Calculated properties

Compound, Symmetry, Case, Method, Remark, Result
Co3 Ge2 Si1 Ta3, "P-6, hexagonal", -, PBE, -, total DOS at the Fermi energy 0.716 states/eV per atom
CrFeBr4, -, sheet, PBEsol, not the ground state, total DOS at the Fermi energy 1.339 states/eV per atom; degree of spin polarisation around EF -29.67 %; largest atomic spin magnetic moment 3.294 μ_B
Sn1 Ti3, "Pm-3m, cubic", -, WC, -, total DOS at the Fermi energy 1.225 states/eV per atom; average electron speed at the Fermi level 2.039 10⁵ m/s
Co1 Cu3 Ni2 P3, "Amm2, orthorhombic", "-1.5% biaxial strain in the (010) plane, other dimensions held", vdW-DF-C09, -, "total DOS at the Fermi energy 0.491 states/eV per atom; E_strain 6.595 meV/atom; average in-plane normal stress (+ tensile, − compressive) -6.296 GPa"
As1 Sc1, "Fm-3m, cubic", on the lattice of ScP, PBEsol, -, total DOS at the Fermi energy 0.131 states/eV per atom; arithmetic mean of the Voigt and Reuss shear moduli 66.33 GPa; Young's modulus (Voigt–Reuss–Hill average) 170.3 GPa; second-order elastic constant C11 310.9 GPa; second-order elastic constant C12 41.65 GPa; second-order elastic constant C44 39.53 GPa
Co1 Ge1 Pt1 Si1, "Pm, monoclinic", -, r2SCAN, -, total DOS at the Fermi energy 0.174 states/eV per atom
Cs2AuSbBr6, P4/mmm, on the lattice of Cs2AuSbI6, PBE+D3(BJ), doubtful, total DOS at the Fermi energy 0.223 states/eV per atom
CaCu5-type LaCu5, "P6/mmm, hexagonal", -, PBE, -, total DOS at the Fermi energy 0.696 states/eV per atom
Bi1 Se4 V1, "P-6m2, hexagonal", -, LDA, -, total DOS at the Fermi energy 0.726 states/eV per atom; degree of spin polarisation around EF -34.33 %; largest atomic spin magnetic moment 0.776 μ_B
WPb2, P6422, -, PBE, -, total DOS at the Fermi energy 0.808 states/eV per atom; arithmetic mean of the Voigt and Reuss shear moduli 30.50 GPa; Young's modulus (Voigt–Reuss–Hill average) 82.44 GPa; second-order elastic constant C11 116.6 GPa; second-order elastic constant C12 63.48 GPa; second-order elastic constant C13 79.81 GPa
In1 Li2 Pd1, "F-43m, cubic", -, optB88-vdW, -, total DOS at the Fermi energy 0.379 states/eV per atom; average electron speed at the Fermi level 8.693 10⁵ m/s
As1 P1 Si1 Zn1, "R3m, rhombohedral", -3% biaxial strain in the (0001) plane, PBE, -, "total DOS at the Fermi energy 0.321 states/eV per atom; average electron speed at the Fermi level 4.767 10⁵ m/s; E_strain 17.84 meV/atom; average in-plane normal stress (+ tensile, − compressive) -4.573 GPa"
SnSi2, P6/mmm, -, PBEsol+SOC, -, total DOS at the Fermi energy 0.601 states/eV per atom
Si1 Te2 Ti1, "Pmm2, orthorhombic", -, LDA, -, total DOS at the Fermi energy 0.537 states/eV per atom
cubic perovskite KBiO3, -, at 2 GPa, WC, -, total DOS at the Fermi energy 0.483 states/eV per atom
Bi1 Pb1 Pd1, "I4mm, tetragonal", +0.5% biaxial strain in the (001) plane, optB88-vdW, -, "total DOS at the Fermi energy 0.437 states/eV per atom; average electron speed at the Fermi level 8.346 10⁵ m/s; E_strain 0.376 meV/atom; average in-plane normal stress (+ tensile, − compressive) 0.447 GPa"
Fe1 I4 Mn1, -, two-dimensional crystal, r2SCAN, not the ground state, total DOS at the Fermi energy 0.893 states/eV per atom; degree of spin polarisation around EF -100 %; largest atomic spin magnetic moment 4.494 μ_B
Se, C2/m, at 1.5 GPa, LDA, "doubtful: the k-mesh, or the interpolation on it, may be too coarse", total DOS at the Fermi energy 0.095 states/eV per atom; average electron speed at the Fermi level 6.091 10⁵ m/s
Co1 Fe1 Si1 Zn1, "F-43m, cubic", -, SCAN, -, total DOS at the Fermi energy 0.572 states/eV per atom; average electron speed at the Fermi level 3.427 10⁵ m/s; degree of spin polarisation around EF -60.46 %; largest atomic spin magnetic moment 2.745 μ_B
Fe, Fm-3m, -, LDA, doubtful, total DOS at the Fermi energy 1.564 states/eV per atom; average electron speed at the Fermi level 3.908 10⁵ m/s
Au1 Co1 In1 Pd1, "F-43m, cubic", at 4 GPa, r2SCAN+rVV10, -, total DOS at the Fermi energy 0.555 states/eV per atom; average electron speed at the Fermi level 6.256 10⁵ m/s; degree of spin polarisation around EF -46.41 %; largest atomic spin magnetic moment 2.063 μ_B
O3 Pb1 Ru1, "Pm-3m, cubic", at 10 GPa, PBEsol, -, total DOS at the Fermi energy 0.604 states/eV per atom; degree of spin polarisation around EF -3.08 %; largest atomic spin magnetic moment 0.506 μ_B
As1 Co3 Mn3 P2, "P-62m, hexagonal", +6.75% shear strain between [1-100] and [11-20], PW91, -, total DOS at the Fermi energy 0.508 states/eV per atom; degree of spin polarisation around EF -30.90 %; largest atomic spin magnetic moment 2.903 μ_B
Bi2SbSe3, P-3m1, on the lattice of Bi2SbTe3, LDA, doubtful, total DOS at the Fermi energy 0.573 states/eV per atom